| Crystal | Symmetry | Theory | Result |
|---|---|---|---|
| TiIr3Ga2 | P4/mmm | DFT-r2SCAN | unscreened plasma energy of free electrons 5.47 eV; least unscreened plasma energy over polarisations 5.24 eV; lowest plasmon 20.42 eV; sunlight absorbed by an opaque piece 45 %; daylight through a 10 nm film 24 %; width of hyperbolic range 0.00 eV |
| orthorhombic Rh3Ru3V2 | Pmmm | DFT-r2SCAN | unscreened plasma energy of free electrons 6.03 eV; least unscreened plasma energy over polarisations 5.34 eV; lowest plasmon 9.73 eV; plasmonic quality −ε1/ε2 at 633 nm 0.11; sunlight absorbed by an opaque piece 27 %; daylight through a 10 nm film 6 % |
| tetragonal CMg2SbSc | P4/mmm | DFT-r2SCAN | unscreened plasma energy of free electrons 2.20 eV; least unscreened plasma energy over polarisations 1.75 eV; lowest plasmon 15.35 eV; sunlight absorbed by an opaque piece 57 %; daylight through a 10 nm film 24 %; width of hyperbolic range 0.00 eV |
| hexagonal MoRh6V | P-6m2 | DFT-r2SCAN | unscreened plasma energy of free electrons 4.77 eV; lowest plasmon 9.91 eV; sunlight absorbed by an opaque piece 31 %; daylight through a 10 nm film 5 %; width of hyperbolic range 0.00 eV; mean interband ε2 from 800 to 2500 nm 52 |
| tetragonal AcAsHRu | P4/nmm | DFT-r2SCAN | unscreened plasma energy of free electrons 3.16 eV; least unscreened plasma energy over polarisations 3.09 eV; lowest plasmon 12.46 eV; sunlight absorbed by an opaque piece 58 %; daylight through a 10 nm film 27 %; width of hyperbolic range 0.00 eV |
| orthorhombic AlPd5Y3 | Imma | DFT-r2SCAN | unscreened plasma energy of free electrons 3.36 eV; least unscreened plasma energy over polarisations 3.19 eV; lowest plasmon 11.14 eV; plasmonic quality −ε1/ε2 at 633 nm 0.33; sunlight absorbed by an opaque piece 41 %; daylight through a 10 nm film 34 % |
| In3Sn2 | Immm | DFT-r2SCAN | unscreened plasma energy of free electrons 9.70 eV; least unscreened plasma energy over polarisations 9.41 eV; lowest plasmon 12.10 eV; plasmonic quality −ε1/ε2 at 633 nm 1.5; sunlight absorbed by an opaque piece 13 %; daylight through a 10 nm film 11 % |
| orthorhombic IrRuZn6 | Pmm2 | DFT-r2SCAN | unscreened plasma energy of free electrons 3.76 eV; least unscreened plasma energy over polarisations 3.00 eV; lowest plasmon 16.54 eV; sunlight absorbed by an opaque piece 42 %; daylight through a 10 nm film 22 %; width of hyperbolic range 0.00 eV |